Simulation summary

We ran DFT (r2SCAN) on Ti substituting for Sc in ScPt2Zn3 (P6/mmm) (1 in 6) (remark: doubtful) and found that its total spin magnetic moment of the cell is 0.719 μB.

We ran DFT (r2SCAN) on Hf_Ta in double perovskite strontium yttrium tantalate (1 in every 4 substituted) and found that its total spin magnetic moment of the cell is 1 μB and its maximum local spin moment is 0.133 μB.

When neutral V_Cs in AgAsCs₂ (Cmcm, orthorhombic) (cell size N_atoms = 32) is calculated with WC (remark: doubtful: the moment doesn't fit the electron count, so bands are partly filled on this k-mesh), the total spin magnetic moment of the cell is 0.690 μB and the maximum local spin moment is 0.110 μB.

When Gd_Hf in cotunnite hafnium oxide (Pnma, orthorhombic) (doped with 12.5% gadolinium) is calculated with PBEsol+U (remark: doubtful), the total spin magnetic moment of the cell is 7.085 μB and the maximum local spin moment is 6.846 μB.